Simulation summary

Calculations on Te₅S (C2) with DFT-HSE06 yield a computed band gap of 1.4 eV.
Calculations on YReC2 (P63/mmc) with G0W0@r2SCAN yield an inelastic lifetime τ of 2 eV electrons in the G0W0 approximation of 16.0 fs, a single-shot GW inelastic MFP of excited electrons at 2 eV of 5.1 nm, a single-shot GW inelastic MFP of excited electrons at 5 eV of 1.6 nm, an inelastic lifetime τ of 2 eV holes in the G0W0 approximation of 12.7 fs and a G0W0 hole inelastic mean free path at 2 eV of 4.2 nm.
With DFT-r2SCAN, we obtain for KNa5AlAs3 (P-1) an E_f of -0.6 eV/atom.
With r2SCAN+rVV10, we obtain for CaCdSe₂ (R3̄m) a V/N of 24 Å3/atom.
In the lab, AlAs (P63/mmc) shows a bulk modulus of 73 GPa (NiAs type, high-pressure phase, extrapolated to zero pressure, EDXD). With DFT-r2SCAN, we obtain for NiAs-type AlAs an incompressibility of 93 GPa.
Calculations on Ti₂BeB₃ (Imma) (spin-orbit: if heavy) with phonons alone in r2SCAN, at 300 K yield a ρ_ph(300 K) of 16.40 μΩ-cm and a r2SCAN electron mean free path at 300 K, including any spin-orbit correction of 10.5 nm.
With DFT-HSE06, we obtain for ZnGa₂SnAs₄ (I4̄) a net magnetization of 0.0 μB/atom.
With r2SCAN+rVV10, we obtain for NaAlSi₅ (Cmc2₁) an incompressibility of 75 GPa.
With Boltzmann equation in the hybrid HSE06, we obtain for V₂SiO₄ (Fd3̄m) (temperature: 300) (remark: without scattering by spins) an average lattice thermal conductivity at 300 K (HSE06) of 32.8 W/mK, a smallest principal value of the HSE06 BTE lattice thermal conductivity tensor at 300 K of 32.77 W/mK and a ratio of largest to smallest principal lattice thermal conductivity at 300 K from the phonon Boltzmann equation at the HSE06 level of 1.00.
With DFT-HSE06, we obtain for Cd₂Sc₃SbS₈ (R3̄m) a V/N of 23 Å3/atom.
Calculations on La₃BiO₃Se₃ (R3̄m) with r2SCAN+rVV10 yield an E_f of -2.7 eV/atom.
Calculations on Cs₂Pd₃PtSe₆ (R3̄m) with r2SCAN+rVV10, without spin-orbit coupling, over all directions yield a m_e* of 0.63 m0.
With r2SCAN+D4, we obtain for Sb2As4Te3 (P-3m1) a net magnetization of 0.0 μB/atom.
Calculations on the (3 1 2̄) facet of LiCa₂Y₂AsS₄ (C2/m) with r2SCAN+rVV10 yield an ionization potential of 4.3 eV.
Calculations on the (1 0 0) facet of ZnB₄Se₃ (P4̄3m) with DFT-r2SCAN yield an ionization potential of 4.9 eV.
Calculations on Be₂BCON₃ (P1) with rev-vdW-DF2 yield a V/N of 9 Å3/atom.
With DFT-r2SCAN, we obtain for Ba₂Mg₃F₁₀ (C2/m) a G of 38 GPa and an elastic modulus (E) of 98 GPa.
With r2SCAN, from the Fermi surface, we obtain for Co₃GeSi₅ (P3m1) a ⟨ħω_p⟩ of 6.08 eV.
Calculations on YTh₂H₆ (Cmmm) with DFT-r2SCAN yield a V/N of 13 Å3/atom.
With DFT-r2SCAN, we obtain for BaMg₃Zn₂ (P6/mmm) a crystal density of 3.77 g/cm3, a decomposition energy (negative if stable) of 22 meV per atom, a cohesive energy (E_coh) of 1.82 eV/atom and a density of states at the Fermi energy of 0.61 per eV per atom.
With r2SCAN+rVV10, we obtain for the (0 1 0) facet of K₅Re(CN)₆ (C2/m) a γ_surf of 0.5 J m-2.
With DFT-HSE06, we obtain for KNa₈V₃O₃S₉ (Cmc2₁) a net magnetization of 0.0 μB/atom.
Calculations on AlSi₃C₃N (P3m1) with DFT-HSE06 yield an E_f of -0.6 eV/atom.
Calculations on the (3 2 1) facet of VW₃ (Pm3̄n) with DFT-r2SCAN yield a γ_surf of 3.5 J m-2.